At the r2SCAN meta-GGA level, Tl2CO3 in C2/m (+4.5% biaxial strain in the (010) plane) (remark: doubtful) shows a hole mass (harmonic mean over directions) of 2.229 m_e.

At the PBE+D3(BJ) level, CdI2-type HfSe2 ((0001)-plane biaxial strain: +1%, cell clamped out of plane) shows a hole mass (harmonic mean over directions) of 0.398 m_e, an energy relative to the unstrained cell of 1.619 meV/atom and a mean in-plane stress, positive in tension of 1.393 GPa.